Computed values

Formula  Case  Functional  Remark  Result
a-InZnO (In:Zn = 1:1)  Zn atom (bonded to 4 O; 3.74 Å from the defect) at an O vacancy (charge +2; the missing O was bonded to 1 In and 3 Zn; nearest metals Zn at 1.9 Å, In at 2.1 Å, Zn at 2.2 Å, Zn at 3.1 Å and Zn at 3.2 Å)  LAK on r2SCAN geometries  such values missed their lab check; a learned potential made the glass  electric quadrupole interaction constant C_Q(⁶⁷Zn) -15.4 MHz
amorphous indium gallium zinc oxide with an atomic ratio of In:Ga:Zn = 1:2:1  Zn atom (neighbours O at 1.96, 2.00 and 2.09 Å; H at 1.64 Å; nearest metal Zn at 2.81 Å; 1.64 Å from the defect) at an O vacancy holding one H (charge 0; as H on metal; the missing O was bonded to 1 In and 2 Zn; nearest metals Zn at 1.8 Å, Zn at 1.8 Å, In at 2.6 Å, Ga at 3.3 Å and Ga at 3.7 Å)  LAK on r2SCAN geometries  not checked against measurements; a learned potential made the glass; the isotropic part lacks core polarization; this form is never the stable one in HSE06  isotropic value of the ⁶⁷Zn hyperfine A tensor 47.8 MHz; principal ⁶⁷Zn hyperfine coupling constant of smallest magnitude 45.7 MHz; principal ⁶⁷Zn HFCC (middle in magnitude) 46.2 MHz; largest-magnitude ⁶⁷Zn A-tensor principal component 51.5 MHz
Pca2_1 HfO$_2$ (001) slab in vacuum (6 cation layers)  P ∥ c, 1×2 supercell of area 52 Å², 2 OH⁻/H⁺ adsorbate pairs on the +/− polar faces, 2 Sm on Hf sites plus 1 V_O, dopants in the first cation layer at the + face  PBEsol on r2SCAN+rVV10 geometries  not checked against measurements; includes a lasting rearrangement of the host  solution energy (taking up bixbyite Sm2O3 and giving off monoclinic HfO2) -0.476 eV per Sm
SrTiO$_3$ in its perovskite form  (110) film clamped to the lattice of SrIrO3, space group Cc, pseudocubic axes a ≤ b  LDA  the same calculation in r2SCAN+rVV10 missed its lab check; the cell is polar, so this may be a frozen ferroelectric's response; r2SCAN+rVV10 missed a lab check of how strain shifts anatase's soft mode; omits the quantum motion that keeps real SrTiO3 non-polar  ω$_{soft}$ (E ∥ a) 54 cm-1; soft-mode frequency along the b axis 54 cm-1; soft-mode wavenumber along c 29 cm-1; relative weight of the soft mode in the phonon part of the permittivity (E ∥ a) 0.53; Δε$_{soft}$/ε$_{ion}$ along b 0.51; soft-mode fraction of the ionic dielectric tensor component ε$_{ion}$,cc 0.47
interstitial oxygen in amorphous gallium zinc oxide (Ga:Zn = 1:5)  Fermi level at the CBM, chemical potential set by ½O$_2$, site forming a peroxide-type O–O dimer in the 0 charge state, with Zn neighbors at 1.90 and 1.97 Å from one atom and 2.07 and 2.08 Å from the other  HISS  a learned potential made the glass; not checked against measurements, and a related check on crystals missed; one site in one model  E^f (q = 0) 0.76 eV; E^f (q = -2) -2.42 eV
clean (110) surface of tungsten  (cyclopentadienyl)trimethoxohafnium adsorbed on a full inhibitor layer of aniline (bound by aniline → C6H6N* + ½ H2; 2.0 per nm²), 1.48 nm² periodic slab model  transition-state theory on r2SCAN+rVV10  not checked against measurements; with estimated vibrations  Arrhenius activation energy for molecular desorption (250 °C) 1.01 eV; log10 of the prefactor of molecular desorption in s⁻¹ at 250 °C 18.3; log10 of the rate coefficient for molecular desorption in s⁻¹ at 150 °C 6.3; log10 of the rate coefficient for molecular desorption in s⁻¹ at 250 °C 8.6; log10 of the rate coefficient for molecular desorption in s⁻¹ at 350 °C 10.1
TiN(001)–amorphous Al$_2$O$_3$–TiN(001) junction  mean line of the regular Al atoms 3 to 5.5 Å from the metal in the amorphous Al2O3 in a stack  PBEsol ΔSCF on r2SCAN geometries  one small model of the interface; the stack has a lower, rebuilt form; the oxide's binding energies are probably too high  E$_B$(Al 2p) relative to E$_F$, calibrated to one measured peak 75.88 eV
amorphous indium gallium zinc oxide with an atomic ratio of In:Ga:Zn = 1:1:2  O atom (neighbours Zn at 1.93 Å (which has 4 O), In at 2.08 Å (5 O), In at 2.17 Å (6 O); 3.85 Å from the defect) at an O vacancy holding two H (charge 0; as two H on metals; the missing O was bonded to 3 In and 1 Zn; nearest metals In at 2.1 Å, Zn at 2.3 Å, In at 2.5 Å, In at 2.6 Å and Zn at 3.4 Å)  LAK ΔSCF on r2SCAN geometries  not checked against measurements; a learned potential made the glass; includes a lasting rearrangement of the glass  E$_B$(O 1s) − ⟨E$_B$(O 1s, defect-free film)⟩ -0.82 eV
amorphous SiO2 with 4.1 OH per nm²  reaction [C2H3O2]* + TiCl4 → Cl* + [C2H3O2]TiCl3 at a full inhibitor layer of acetic acid (bound by AcOH + OH* → C2H3O2* + H2O; 3.4 per nm²), 1.45 nm² cell, gas at 10 Pa  transition-state theory on HSE06-D3(BJ)//r2SCAN+rVV10  not checked against measurements; an unconfirmed saddle; one patch of a glass that a learned potential made; the slab has a lower form; with estimated vibrations  log10 of the first-order rate constant for reaction of the adsorbed species, in s⁻¹, at 250 °C -1.0
low-density a-InGaZnO$_4$ model with ρ = 5.53 g·cm⁻³  In atom (bonded to 6 O; to 5 O without the defect; 3.97 Å from the defect) at an O vacancy (charge 0; the missing O was bonded to 2 In and 2 Zn; nearest metals In at 1.6 Å, In at 1.9 Å, Zn at 2.4 Å, Zn at 3.1 Å and Ga at 3.6 Å)  r²SCAN  not checked against measurements; a learned potential made the glass; with the core hole its sign may differ  initial-state In 1s binding energy relative to the average for indium in the defect-free film 0.83 eV; defect-induced initial-state shift in the In 1s binding energy of the same atom 0.05 eV
amorphous Si$_3$N$_4$ with surface densities of 4.3 NH$_2$ and 4.3 NH per nm²  reaction N-H* + HfCl4 → N-HfCl3* + HCl at a full inhibitor layer of HCOOH (bound by HCOOH + NH2* → CHO2* + NH3; 4.3 per nm²), lateral cell area 1.16 nm², under 10 Pa of gas  transition-state theory on r2SCAN+rVV10  not checked against measurements; its edge-sharing tetrahedra may be unusually reactive; one patch of a glass that a learned potential made; the slab has a lower form; with estimated vibrations  base-10 logarithm of the per-site net rate in s⁻¹ at 150 °C, assuming no competing reactions -9.3; base-10 logarithm of the per-site net rate in s⁻¹ at 250 °C, assuming no competing reactions -5.0; base-10 logarithm of the per-site net rate in s⁻¹ at 350 °C, assuming no competing reactions -2.3
isolated Al$_2$O$_3$(100) slab of 6 cation layers built from the θ phase (C2/m)  indexed on a 11.8 × 2.9 × 5.6 Å cell, 2×1 cell, with 1 × (O added as a peroxide) on each face per 33 Å² cell  one-shot HSE06 on r2SCAN+rVV10 orbitals and geometries  this method missed its lab check; the k-mesh can miss a band edge  ionization energy from the bulk VBM averaged over both surfaces 8.22 eV